Relaxed structures from a DFT study of the aqueous equilibrium [Rh(H2O)6]³⁺ + NO3⁻ ⇌ [Rh(NO3)(H2O)5]²⁺ + H2O; ligand, in any protonation state: nitrate

They can include metastable forms and fragments. Learned potentials proposed many of the starting structures.

A dissolved species (10 H, 1 N, 8 O and 1 Rh atoms, charge +2, singlet), relaxed in B3LYP-D4 in a continuum of water:
20
pbc="F F F"
Rh -0.117 0.301 -0.039
O -0.776 -1.575 -0.384
N -0.076 -2.67 -0.223
O 1.061 -2.613 0.25
O -0.619 -3.707 -0.565
O -1.546 0.919 -1.375
O 1.197 0.166 -1.597
O 0.429 2.271 0.2
O 1.303 -0.198 1.333
O -1.501 0.47 1.454
H -1.499 0.448 -2.228
H -2.456 0.789 -1.048
H 1.827 -0.573 -1.504
H 1.74 0.971 -1.695
H 0.68 2.496 1.116
H -0.284 2.891 -0.043
H 1.526 -1.142 1.15
H 2.126 0.314 1.223
H -1.893 -0.39 1.697
H -1.122 0.832 2.277

A dissolved species (10 H, 1 N, 8 O and 1 Rh atoms, charge +2, singlet), relaxed in B3LYP-D4 in a continuum of water:
20
pbc="F F F"
Rh 0.029 0.027 0.265
O 0.678 -1.015 -1.335
N 0.352 -0.764 -2.578
O 0.71 -1.587 -3.402
O -0.275 0.261 -2.857
O -0.154 1.811 -0.698
O -0.581 0.996 1.974
O 1.964 0.493 0.723
O -1.901 -0.476 -0.182
O 0.191 -1.74 1.292
H -2.334 -0.992 0.525
H 2.604 -0.13 0.33
H -0.913 2.332 -0.378
H -1.264 0.507 2.47
H 0.561 -2.465 0.754
H 2.221 1.378 0.4
H -0.327 1.588 -1.643
H 0.147 1.151 2.605
H -2.475 0.296 -0.343
H 0.767 -1.669 2.077

A dissolved species (10 H, 1 N, 8 O and 1 Rh atoms, charge +2, singlet), relaxed in B3LYP-D4 in a continuum of water:
20
pbc="F F F"
Rh 0.123 -0.051 0.273
O 0.622 1.274 -1.163
N 0.049 1.348 -2.339
O -0.968 0.693 -2.57
O 0.579 2.092 -3.146
O -1.857 -0.143 -0.192
O -0.169 -1.346 1.842
O 0.561 -1.6 -0.985
O -0.263 1.502 1.543
O 2.11 0.003 0.781
H -2.242 -1.027 -0.045
H -1.921 0.048 -1.157
H -0.863 -1.055 2.464
H -0.425 -2.243 1.556
H -0.23 -2.074 -1.301
H 1.139 -2.273 -0.579
H 0.138 2.342 1.248
H -1.218 1.682 1.634
H 2.246 0.068 1.745
H 2.589 0.758 0.39

A dissolved species (10 H, 1 N, 8 O and 1 Rh atoms, charge +2, singlet), relaxed in B3LYP-D4 in a continuum of water:
20
pbc="F F F"
Rh -0.036 0.332 0.007
O 1.226 -0.752 1.145
N 1.292 -2.062 1.095
O 2.108 -2.587 1.832
O 0.548 -2.675 0.328
O 0.503 -0.617 -1.721
O 1.498 1.649 -0.307
O -1.616 -0.923 0.33
O -0.496 1.362 1.714
O -1.273 1.613 -1.029
H 0.427 -1.588 -1.64
H -0.051 -0.36 -2.482
H 1.816 2.059 0.519
H 2.278 1.226 -0.714
H -2.363 -0.786 -0.282
H -1.325 -1.851 0.212
H -1.394 1.742 1.688
H -0.463 0.804 2.514
H -1.895 1.162 -1.63
H -0.782 2.251 -1.58

A dissolved species with 12 outer waters (34 H, 1 N, 20 O and 1 Rh atoms, charge +2, singlet), relaxed in B3LYP-D4 in a continuum of water:
56
pbc="F F F"
Rh 0.809 0.388 -0.588
O 1.514 1.06 -2.383
N 0.823 1.58 -3.35
O -0.409 1.653 -3.272
O 1.454 1.981 -4.32
O -1.175 0.358 -1.089
O 0.364 -0.34 1.268
O 1.131 -1.497 -1.265
O 0.588 2.339 0.023
O 2.784 0.404 -0.042
H -1.639 -0.533 -1.194
H -1.218 0.82 -1.958
H 0.395 0.381 1.946
H -0.508 -0.852 1.343
H 0.719 -1.623 -2.177
H 0.759 -2.226 -0.687
H -0.257 2.804 -0.291
H 0.573 2.374 1.017
H 2.957 -0.438 0.47
H 3.015 1.138 0.6
O 0.086 -3.512 0.118
H 0.698 -4.043 0.651
H -0.544 -3.086 0.748
O -3.335 -2.045 3.554
H -3.118 -2.79 4.137
H -3.291 -1.265 4.13
O -1.7 -1.885 1.379
H -2.294 -1.938 2.169
H -2.264 -1.829 0.576
O -2.645 -1.78 -1.192
H -2.303 -2.594 -1.64
H -3.517 -1.593 -1.571
O 3.403 2.339 1.694
H 4.305 2.333 2.049
H 3.342 3.116 1.082
O -1.321 -3.904 -2.214
H -0.781 -4.006 -1.396
H -1.693 -4.776 -2.415
O 0.023 -1.936 -3.601
H -0.538 -2.686 -3.299
H -0.598 -1.223 -3.819
O 2.796 4.067 -0.306
H 2.521 4.977 -0.118
H 1.963 3.552 -0.351
O 0.879 1.918 2.642
H 0.539 2.398 3.412
H 1.847 2.099 2.585
O 2.829 -1.807 1.451
H 3.338 -1.739 2.274
H 1.914 -1.567 1.694
O -2.919 1.628 0.739
H -2.304 1.075 0.214
H -2.573 1.593 1.644
O -1.593 3.588 -0.663
H -1.605 4.485 -0.295
H -2.224 3.066 -0.111
